Computed values

Compound; Space group; Case; Theory; Remark; Result
Rh(acac)2* → Rh(CH3C(O)CHC(CH2)O)(acac)* + H* on Rh(111); -; acac: acetylacetonate; rev-vdW-DF2; -; "transition-state C–H bond length for the bond being broken 1.41 Å; imaginary frequency of the transition state (magnitude, rigid slab) 724 cm^-1; q_Bader(ads) at the TS -0.43 e; zero-point vibrational energy correction to the forward reaction barrier -0.13 eV"
initially bare anatase TiO2(101), after replacing 5.2 O per nm² by 2 Cl each; -; 1.16 nm² cell; HSE06//r2SCAN+rVV10; -; "VBM position of the slab on the absolute vacuum scale -8.74 eV; conduction band edge position of the slab vs. vacuum -6.08 eV"
Ta(NMe2)5 adsorbed on bare bixbyite In2O3(111); -; coverage 0.56 per nm², intact; r2SCAN+rVV10; partly dissociated, with a bond stretched by over 18%; "net charge of the adsorbed species by Bader partitioning 0.16 e; vacuum level shift ΔE_vac due to adsorption -0.97 eV"
one Al atom on free-standing monolayer 1H-MoTe2 with O in place of one Te of the upper face; -; where it lands from above, in a periodic sheet of 63 atoms; r2SCAN+rVV10; -; "HOMO energy referenced to vacuum at the atom-bearing face -4.35 eV; lowest unoccupied molecular orbital (LUMO) energy with respect to the vacuum on the atom's side of the sheet -3.97 eV"
electron ionization of gaseous FeBr(CO)4 with neutral loss of FeBr(CO)3 to leave CO⁺ and 2 free electrons; -; -; r2SCAN-D4//ωB97X-D3(BJ); "not checked against measurements; a ground state's spin is unsure"; reaction threshold energy from thermochemistry at 0 K 15.18 eV
gas-phase ion-pair process e⁻ + RuCl2(OH) → RuCl2⁺ + OH⁻ + e⁻; -; -; PBE0-D3(BJ)//ωB97X-D3(BJ); "not checked against measurements; a ground state's spin is unsure"; reaction threshold energy from thermochemistry at 0 K 10.52 eV
BN; F-43m; interstitial Li, charge +1; DFT (PBEsol); -; direction-independent on-site spring constant k of lithium 28.3 eV/Å²
monoclinic zirconium dioxide; -; nitrogen–vacancy defect pair (NO–VO), ground-state configuration in each charge state; hybrid DFT (HSE06); not checked against measurements; "lowest of the three principal elastic dipole components, charge +1, Fermi level pinned to the VBM (positive = lattice dilation) -3.3 eV; intermediate principal value of the elastic dipole tensor (positive = expansive) for charge state +1, Fermi level at the VBM 2.4 eV; highest principal component of the elastic dipole tensor, P_max (charge state +1, Fermi level at the valence band maximum, positive for expansion of the host) 3.2 eV"
4H-silicon carbide; -; sodium interstitial (Na_i); hybrid DFT (HSE06); "a lower state may be missing; this method missed its lab check"; "max. stable charge state q 1 e; minimum stable charge q_min 0.00 e"
HF-induced Ge-H cleavage in GeH(GeH3)(OH)-H (Ge cluster model, aqueous); -; direct mechanism with no adduct intermediate, 3 additional explicit waters, etchant concentration 1 mol/L; PBE0-D3(BJ)/SMD//B3LYP-D4; this method missed its lab check; "complexation free energy at 25 °C (reactant complex minus separated reactants) 14.4 kJ/mol; Gibbs energy of activation Δ‡G from separated reactants (germanium–fluorine bond formation, germanium–hydrogen bond cleavage and 4 hydrogen transfers, T = 25 °C) 116.6 kJ/mol; product-complex free energy at 25 °C, referenced to the free reactants -4.3 kJ/mol"
CaGe2Rh2; I4/mmm; -; hybrid DFT (HSE06); not checked against measurements; "S_F, summed over both spins 16.4 Å⁻²; average Fermi velocity 8.65 ×10⁵ m/s; N(E_F) 0.219 states/(eV atom)"
hexagonal MoS2 (2H, P63/mmc) with 12.5% Re occupancy of the Mo site (2.3×10²¹ Re atoms/cm³); -; neutral dopants periodically arranged in the layered bulk, cell fixed to the undoped r2SCAN+rVV10 one, spin-orbit interaction omitted; r2SCAN on r2SCAN+rVV10 geometries; the same calculation in HSE06 missed its lab check; "c-axis optical effective mass of the undoped host at the same electron density in the rigid-band approximation 1.11 m0; m*_opt ⊥ c (undoped host, rigid bands, same n) 0.712 m0"